## breaking by water, helped by H<sub>3</sub>PO<sub>4</sub>, of the Si-Si bond of an edge SiH(OH)-Si on a ten-atom silicon cage capped with H (a (100)-face cluster model of silicon), in aqueous solution, explicit solvation by 3 further H2O, 1 mol dm⁻³ etchant, direct mechanism involving no adduct, as an alternative to the lowest route found
ωB97M-V/C-PCM//B3LYP-D4 results
remark: this method missed its lab check
Gibbs free energy barrier at 25 °C (largest rise from the reactants or any preceding minimum): 112.0 kJ/mol

## Si-N bond breaking in silicon nitride (modeled by the cluster Si(NHSiH<sub>3</sub>)<sub>2</sub>(OH)-NHSiH<sub>3</sub>) by an aqueous F⁻/NH<sub>4</sub>⁺ etchant, 3 additional explicit water molecules, 1 M preassociated etchant, alternative associative pathway, not the lowest path found
r²SCAN-D4/SMD//B3LYP-D4 results
remark: this method missed its lab check; ωB97M-V's Si-N barriers are far below those from measured etch rates
Gibbs free energy barrier at 25 °C (largest rise from the reactants or any preceding minimum): 42.6 kJ/mol

## the aqueous cleavage of the Sn-O bond of SnF3-OSi(OH)3 (a cluster model of a silicate of Sn) by HF2⁻, 3 further explicit waters, etchant at 1 mol/L, a path on which the metal first binds the new group
LC-ωPBE-D3(BJ)/SMD//B3LYP-D4 results
remark: this method missed its lab check; the metal has fewer neighbors than in many solids, so may react far more easily than its film; the metal may hold too few waters; ωB97M-V's barriers on metals are below measured ones; forms with a further bridge, which can be much lower, were left out
Gibbs free energy barrier at 25 °C (largest rise from the reactants or any preceding minimum): 58.4 kJ/mol
log10 k (Eyring, per bond, k in s⁻¹, 25 °C, 1 M etchant): 2.6

## the aqueous cleavage of the Zr-O bond of Zr(OH)3-OZr(OH)3 (a cluster model of ZrO2) by HF2⁻, 3 further explicit waters, etchant at 1 mol/L, an alternative to the lowest path found, a path on which the metal first binds the new group
PBE0-D3(BJ)/SMD//B3LYP-D4 results
remark: this method missed its lab check; the metal has fewer neighbors than in many solids, so may react far more easily than its film; the metal may hold too few waters; ωB97M-V's barriers on metals are below measured ones; forms with a further bridge, which can be much lower, were left out
Gibbs free energy barrier at 25 °C (largest rise from the reactants or any preceding minimum): 47.8 kJ/mol

## aqueous reaction of HF with B(OH)<sub>2</sub>-OSi(OH)<sub>3</sub> (a model cluster for borosilicate glass) that breaks the B–O bond, 1 additional explicit water molecule(s), etchant 1 mol/L, associative pathway
r²SCAN-D4/SMD//B3LYP-D4 results
remark: this method missed its lab check
Gibbs free energy barrier at 25 °C (largest rise from the reactants or any preceding minimum): 60.5 kJ/mol
log10 k (Eyring, per bond, k in s⁻¹, 25 °C, 1 M etchant): 2.2

## W-N cleavage by aqueous OH⁻ etchant on surface-oxidized W nitride (surface cluster model WO<sub>2</sub>(OH)-NHWO<sub>2</sub>OH), 1 M etchant, +3 explicit H2O, hydrolytic cleavage
LC-ωPBE-D3(BJ)/SMD//B3LYP-D4 results
remark: this method missed its lab check; the metal has fewer neighbors than in many solids, so may react far more easily than its film; the metal may hold too few waters; ωB97M-V's barriers on metals are below measured ones; forms with a further bridge, which can be much lower, were left out
Gibbs free energy barrier at 25 °C (largest rise from the reactants or any preceding minimum): 14.2 kJ/mol
log10 k (Eyring, per bond, k in s⁻¹, 25 °C, 1 M etchant): 10.3

## oxidation of the Si–Si bond in the silicon cluster model SiF<sub>3</sub>-SiH<sub>2</sub>OH by HO<sub>2</sub>⁻ in aqueous solution, with 3 more explicit water molecules and 1 mol dm⁻³ etchant, oxidation in more than one step, not the most favourable route found
DLPNO-CCSD(T)/CBS//B3LYP-D4 plus ωB97M-V/SMD solvation results
remark: this method missed its lab check
Gibbs free energy barrier at 25 °C (largest rise from the reactants or any preceding minimum): 70.4 kJ/mol

## Si–N scission by OH⁻(aq) at SiF<sub>2</sub>-NH in cyclo-SiF<sub>2</sub>NH(SiH<sub>2</sub>NH)<sub>3</sub> (Si3N4 cluster model), 3 additional explicit water molecules, 1 M etchant, associative mechanism
r²SCAN-D4/SMD//B3LYP-D4 results
remark: this method missed its lab check; ωB97M-V's Si-N barriers are far below those from measured etch rates
Gibbs free energy barrier at 25 °C (largest rise from the reactants or any preceding minimum): 52.9 kJ/mol
log10 k (Eyring, per bond, k in s⁻¹, 25 °C, 1 M etchant): 3.5

## the aqueous cleavage of the Si-O bond of Si(CH3)(OH)2-OSiH3 (a cluster model of a low-k organosilicate) by HF2⁻, 4 further explicit waters, etchant at 1 mol/L, an alternative to the lowest path found, associative path
r²SCAN-D4/SMD//B3LYP-D4 results
remark: this method missed its lab check
Gibbs free energy barrier at 25 °C (largest rise from the reactants or any preceding minimum): 49.8 kJ/mol

## breaking of the silicon-silicon bond in SiH(SiH<sub>3</sub>)<sub>2</sub>-SiH<sub>3</sub> (a molecular model of silicon) by the F⁻ ion in water, 1 additional explicit water molecule(s), etchant 1 mol/L, associative pathway
PBE0-D3(BJ)/SMD//B3LYP-D4 results
remark: this method missed its lab check; with so few waters the barrier may be far off
Gibbs free energy barrier at 25 °C (largest rise from the reactants or any preceding minimum): 84.7 kJ/mol
log10 k (Eyring, per bond, k in s⁻¹, 25 °C, 1 M etchant): -2.0

## F⁻ attack on an AlCl₂(H₂O)-NHAl(OH)₂(H₂O) cluster representing AlN with Al–N bond rupture in aqueous medium, 3 additional explicit H₂O, etchant at 1 mol L⁻¹, path starting with binding of the new group at the metal center
ωB97M-V/C-PCM//B3LYP-D4 results
remark: this method missed its lab check; the metal has fewer neighbors than in many solids, so may react far more easily than its film; the metal may hold too few waters; ωB97M-V's barriers on metals are below measured ones; forms with a further bridge, which can be much lower, were left out
Gibbs free energy barrier at 25 °C (largest rise from the reactants or any preceding minimum): 52.3 kJ/mol
log10 k (Eyring, per bond, k in s⁻¹, 25 °C, 1 M etchant): 3.6

## aqueous reaction of water with the HfO<sub>2</sub> model cluster Hf(OH)<sub>3</sub>-OHf(OH)<sub>3</sub> that breaks the Hf–O bond, 1 additional explicit water molecule(s), neat water, hydrolysis pathway
LC-ωPBE-D3(BJ)/SMD//B3LYP-D4 results
remark: this method missed its lab check; the metal has fewer neighbors than in many solids, so may react far more easily than its film; the metal may hold too few waters; ωB97M-V's barriers on metals are below measured ones; forms with a further bridge, which can be much lower, were left out
Gibbs free energy barrier at 25 °C (largest rise from the reactants or any preceding minimum): 46.0 kJ/mol
decadic logarithm of the Eyring–Polanyi rate per bond in s⁻¹ at 25 °C in neat water: 4.7

## aqueous cleavage of the Si-H bond of SiH2(CH3)-H (a cluster model of hydrogen-rich SiC or SiCO) by HF, extra explicit H2O: 3, etchant: 1 mol/L, pathway: direct, no adduct
PBE0-D3(BJ)/SMD//B3LYP-D4 results
remark: this method missed its lab check
Gibbs free energy barrier at 25 °C (largest rise from the reactants or any preceding minimum): 93.6 kJ/mol
log10 k (Eyring, per bond, k in s⁻¹, 25 °C, 1 M etchant): -3.6

## the aqueous cleavage of the Si-O bond of Si(OH)3-OSi(NH2)3 (a cluster model of silicon oxynitride) by HF2⁻, 3 further explicit waters, etchant at 1 mol/L, associative path
ωB97M-V/SMD//B3LYP-D4 results
remark: this method missed its lab check
Gibbs free energy barrier at 25 °C (largest rise from the reactants or any preceding minimum): 41.7 kJ/mol
log10 k (Eyring, per bond, k in s⁻¹, 25 °C, 1 M etchant): 5.5
log10 k<sub>Eyring</sub> (second order, per bond, k in L mol⁻¹ s⁻¹, dilute limit, 25 °C): 7.5

## the aqueous cleavage of the Si-Si bond of Si(OH)3-Si(SiH3)(GeH3)2 (a cluster model of SiGe) by OH⁻, 3 further explicit waters, etchant at 1 mol/L, associative path
ωB97M-V/C-PCM//B3LYP-D4 results
remark: this method missed its lab check
Gibbs free energy barrier at 25 °C (largest rise from the reactants or any preceding minimum): 49.6 kJ/mol
log10 k (Eyring, per bond, k in s⁻¹, 25 °C, 1 M etchant): 4.1

## aqueous Ti(OH)<sub>3</sub>-OTi(OH)<sub>3</sub> + H<sub>3</sub>PO<sub>4</sub> reaction (Ti–O cleavage, TiO<sub>2</sub> cluster model), alternative path (not the lowest found) with the incoming ligand adding to the metal first, 2 extra explicit waters, 1 M etchant
LC-ωPBE-D3(BJ)/SMD//B3LYP-D4 results
remark: this method missed its lab check; the metal has fewer neighbors than in many solids, so may react far more easily than its film; the metal may hold too few waters; ωB97M-V's barriers on metals are below measured ones; forms with a further bridge, which can be much lower, were left out
Gibbs free energy barrier at 25 °C (largest rise from the reactants or any preceding minimum): 49.4 kJ/mol

## oxidation of the In–As bond in the InAs cluster model In(OH)<sub>2</sub>(H<sub>2</sub>O)-AsH<sub>2</sub> by H<sub>2</sub>O<sub>2</sub> in aqueous solution, 1 further explicit water, etchant at 1 mol/L, a second alternative to the lowest path found, multistep oxidation
LC-ωPBE-D3(BJ)/SMD//B3LYP-D4 results
remark: this method missed its lab check; the metal has fewer neighbors than in many solids, so may react far more easily than its film; the metal may hold too few waters; ωB97M-V's barriers on metals are below measured ones
Gibbs free energy barrier at 25 °C (largest rise from the reactants or any preceding minimum): 159.2 kJ/mol

## aqueous H2O attack, assisted by H<sub>3</sub>PO<sub>4</sub>, on the Si-O bond of the SiH(CH<sub>3</sub>)<sub>2</sub>-OSiH<sub>3</sub> cluster (silylated oxide or low-k film model), 3 additional explicit water molecules, 1 M etchant, associative mechanism
r²SCAN-D4/SMD//B3LYP-D4 results
remark: this method missed its lab check
Gibbs free energy barrier at 25 °C (largest rise from the reactants or any preceding minimum): 92.5 kJ/mol
log10 k (Eyring, per bond, k in s⁻¹, 25 °C, 1 M etchant): -3.4

## Si–N bond scission by aqueous HF/H<sub>3</sub>PO<sub>4</sub> in the SiN_x model cluster Si(NHSiH<sub>3</sub>)<sub>2</sub>(NH<sub>2</sub>)-NHSiH<sub>3</sub>, 3 extra explicit H2O, [preassociated etchant] = 1 M, associative mechanism
ωB97M-V/SMD//B3LYP-D4 results
remark: this method missed its lab check; ωB97M-V's Si-N barriers are far below those from measured etch rates
Gibbs free energy barrier at 25 °C (largest rise from the reactants or any preceding minimum): 28.9 kJ/mol
log10 of the per-bond transition state theory rate in s⁻¹ at 25 °C with 1 M preformed etchant complex: 7.7

## the aqueous cleavage of the Zn-O bond of Zn(OH)(H2O)2-OZn(OH)(H2O)2 (a cluster model of an oxide of In, Ga, Zn or Sn, such as IGZO or ITO) by acid hydrolysis with H3O⁺, 3 further explicit waters, etchant at 1 mol/L, hydrolysis
LC-ωPBE-D3(BJ)/SMD//B3LYP-D4 results
remark: this method missed its lab check; the metal has fewer neighbors than in many solids, so may react far more easily than its film; the metal may hold too few waters; ωB97M-V's barriers on metals are below measured ones; forms with a further bridge, which can be much lower, were left out
Gibbs free energy barrier at 25 °C (largest rise from the reactants or any preceding minimum): 38.5 kJ/mol
log10 k (Eyring, per bond, k in s⁻¹, 25 °C, 1 M etchant): 6.0

## oxidation of the Si–Si bond in the silicon cluster model SiH(SiH<sub>3</sub>)<sub>2</sub>-SiH<sub>3</sub> by HO<sub>2</sub>⁻ in aqueous solution, with 4 more explicit water molecules and 1 mol dm⁻³ etchant, oxidation in more than one step, not the most favourable route found
r²SCAN-D4/SMD//B3LYP-D4 results
remark: this method missed its lab check
Gibbs free energy barrier at 25 °C (largest rise from the reactants or any preceding minimum): 38.4 kJ/mol

## the aqueous cleavage of the Si-O bond of Si(OH)2F-OSi(OH)3 (a cluster model of SiO2) by acid hydrolysis with H3O⁺, 6 further explicit waters, etchant at 1 mol/L, associative path
ωB97M-V/C-PCM//B3LYP-D4 results
remark: this method missed its lab check; probably too high, as the hydronium must stay beside the bond
Gibbs free energy barrier at 25 °C (largest rise from the reactants or any preceding minimum): 72.0 kJ/mol
log10 k (Eyring, per bond, k in s⁻¹, 25 °C, 1 M etchant): 0.2

## the aqueous cleavage of the Hf-O bond of Hf(OSiH3)2(OH)-OSiH3 (a cluster model of a silicate of Hf) by H2O2 (keeping its O-O bond), 3 further explicit waters, etchant at 1 mol/L, an alternative to the lowest path found, a path on which the metal first binds the new group
r²SCAN-D4/SMD//B3LYP-D4 results
remark: this method missed its lab check; the metal has fewer neighbors than in many solids, so may react far more easily than its film; the metal may hold too few waters; ωB97M-V's barriers on metals are below measured ones; forms with a further bridge, which can be much lower, were left out
Gibbs free energy barrier at 25 °C (largest rise from the reactants or any preceding minimum): 58.2 kJ/mol

## B–N bond rupture of B(NH<sub>2</sub>)<sub>2</sub>–NHB(NH<sub>2</sub>)<sub>2</sub>, a boron nitride cluster model, by acid hydrolysis with water-solvated H<sub>3</sub>O⁺, 3 additional explicit water molecules, 1 M etchant, associative mechanism
LC-ωPBE-D3(BJ)/SMD//B3LYP-D4 results
remark: this method missed its lab check; probably overstates the barrier, as another protonated group would leave first
Gibbs free energy barrier at 25 °C (largest rise from the reactants or any preceding minimum): 57.4 kJ/mol
log10 k (Eyring, per bond, k in s⁻¹, 25 °C, 1 M etchant): 2.7

## cleavage of the Si–O bond by aqueous H<sub>2</sub>PO<sub>4</sub>⁻ in the Si(OSiH<sub>3</sub>)(OH)F-OSiH<sub>3</sub> cluster model of SiO<sub>2</sub>, 3 additional explicit water molecules, 1 M etchant, associative mechanism
ωB97M-V/C-PCM//B3LYP-D4 results
remark: this method missed its lab check
Gibbs free energy barrier at 25 °C (largest rise from the reactants or any preceding minimum): 39.1 kJ/mol
log10 k (Eyring, per bond, k in s⁻¹, 25 °C, 1 M etchant): 5.9

## oxidation of the Si–Ge bond in the SiGe cluster model SiF<sub>3</sub>-Ge(SiH<sub>3</sub>)<sub>3</sub> by HO<sub>2</sub>⁻ in water, with 3 more explicit water molecules and 1 mol dm⁻³ etchant, oxidation in more than one step, not the most favourable route found
LC-ωPBE-D3(BJ)/SMD//B3LYP-D4 results
remark: this method missed its lab check; ωB97M-V's barriers for Ge and SiGe are far above those from measured etch rates
Gibbs free energy barrier at 25 °C (largest rise from the reactants or any preceding minimum): 59.3 kJ/mol

## the aqueous cleavage of the Si-O bond of Si(OH)F2-OSiH3 (a cluster model of SiO2) by water, 1 further explicit water, in pure water, an alternative to the lowest path found, associative path
PBE0-D3(BJ)/SMD//B3LYP-D4 results
remark: this method missed its lab check
Gibbs free energy barrier at 25 °C (largest rise from the reactants or any preceding minimum): 65.3 kJ/mol

## oxidation of the Si–Sn bond in the SiGeSn cluster model SiH<sub>2</sub>(OH)-SnH<sub>3</sub> by H<sub>2</sub>O<sub>2</sub> in aqueous solution, with 3 more explicit water molecules and 1 mol dm⁻³ etchant, oxidation in more than one step, not the most favourable route found
ωB97M-V/C-PCM//B3LYP-D4 results
remark: this method missed its lab check
Gibbs free energy barrier at 25 °C (largest rise from the reactants or any preceding minimum): 83.4 kJ/mol

## aqueous cleavage of the Ga-O bond of Ga(OH)2(H2O)-OZn(OH)(H2O)2 (a cluster model of an oxide of In, Ga, Zn or Sn, such as IGZO or ITO) by oxalic acid, pathway with the entering group first bound to the metal, at 1 M etchant with 3 more explicit waters
PBE0-D3(BJ)/SMD//B3LYP-D4 results
remark: this method missed its lab check; the metal has fewer neighbors than in many solids, so may react far more easily than its film; the metal may hold too few waters; ωB97M-V's barriers on metals are below measured ones; forms with a further bridge, which can be much lower, were left out
Gibbs free energy barrier at 25 °C (largest rise from the reactants or any preceding minimum): 58.3 kJ/mol
log10 k (Eyring, per bond, k in s⁻¹, 25 °C, 1 M etchant): 2.6

## Si(OSiH<sub>3</sub>)<sub>2</sub>(SiH<sub>3</sub>)-H + H<sub>2</sub>O<sub>2</sub> + HF reaction in water oxidizing the Si-H bond (cluster model of silicon's native oxide), multi-step oxidation pathway, 3 extra explicit waters, 1 mol L⁻¹ pre-associated etchant
ωB97M-V/C-PCM//B3LYP-D4 results
remark: this method missed its lab check
Gibbs free energy barrier at 25 °C (largest rise from the reactants or any preceding minimum): 136.0 kJ/mol
log10 of the per-bond transition state theory rate in s⁻¹ at 25 °C with 1 M preformed etchant complex: -11.0

## aqueous oxidation of the Si-Si bond of Si(NH2)3-SiH3 (a cluster model of silicon-rich nitride) by HO2⁻, stepwise oxidation mechanism, 3 additional explicit waters, etchant concentration 1 mol/L
r²SCAN-D4/SMD//B3LYP-D4 results
remark: this method missed its lab check
Gibbs free energy barrier at 25 °C (largest rise from the reactants or any preceding minimum): 35.7 kJ/mol
log10 k (Eyring, per bond, k in s⁻¹, 25 °C, 1 M etchant): 6.5

## cleavage of the Si–N bond by aqueous OH⁻ in the SiF<sub>3</sub>-NHCH<sub>3</sub> cluster model of SiCN, associative pathway, second alternative to the lowest one located, 3 additional explicit waters, etchant concentration 1 mol/L
DLPNO-CCSD(T)/CBS//B3LYP-D4 plus ωB97M-V/SMD solvation results
remark: this method missed its lab check; ωB97M-V's Si-N barriers are far below those from measured etch rates
Gibbs free energy barrier at 25 °C (largest rise from the reactants or any preceding minimum): 44.3 kJ/mol